GaB2AlN3As (Pm) by PBEsol → volume 10.3 Å³ per atom